First-principles data

CoRhO4 (space group P2/m) was studied in r2SCAN meta-GGA, where its magnetic moment per atom equals 0.3 Bohr magnetons per atom.
VO (vanadium monoxide) (space group Pm-3m) was studied in r2SCAN meta-GGA, where its magnetic moment per atom equals 0.0 Bohr magnetons per atom.